First-principles data

| Compound | Case | Functional | Remark | H-Cl distance at the transition state (a bond that the reaction forms) [Å] | W-H distance at the transition state (a bond that the reaction forms) [Å] | H-H distance at the transition state (a bond that the reaction breaks) [Å] | W-Cl distance at the transition state (a bond that the reaction breaks) [Å] | Lower bound on the transition state's imaginary frequency [cm-1] | Zero-point correction to the transition-state energy (relative to the separated reactants) [eV] |
|---|---|---|---|---|---|---|---|---|---|
| methyl-terminated amorphous SiO2 (model SiOCH, 2.8 Si-CH3 nm⁻² and 1.4 OH nm⁻²) with WCl5 chemisorbed via O-H* + WCl5 → O-WCl4* + HCl | reaction WCl4* + H2 → WHCl3* + HCl, supercell area of 1.45 nm² | r2SCAN+rVV10 | one patch of a glass that a learned potential made; the reference surface relaxed to a lower form; the slab may have a lower form | 1.43 | 1.77 | 1.14 | 2.80 | 98 | 0.11 |